Simulation summary

compound	symmetry	system	method	remark	activation energy for H diffusion with 2% H vacancies from MD with a DFT-corrected potential [eV]
B1 sodium hydride	-	element: H, temperature: 600, vacancies: 2	PET-MAD corrected by r²SCAN, by classical dynamics	-	0.65
NaBaH3	R-3c	element: H, temperature: 600, vacancies: 2	PET-MAD corrected by r²SCAN, by classical dynamics	the mean slope of a curved Arrhenius plot	0.24
cesium strontium hydride CsSrH₃	Pm3̄m, cubic	element: H, temperature: 600, vacancies: 2	PET-MAD corrected by r²SCAN, by classical dynamics	-	0.38
BaSrH4	Pmc21	element: H, temperature: 600, vacancies: 2	PET-MAD corrected by rev-vdW-DF2, by classical dynamics	the mean slope of a curved Arrhenius plot	0.40